DFT results

Calculations on Y3AsP2O12 (C222) with DFT-HSE06 (remark: doubtful: the cell and its end members may not have kept one structure) yield an energy of mixing ΔE$_{mix}$ (reference states: YPO$_{4}$ and YAsO$_{4}$, both in space group P6222) of 1.919 meV/atom.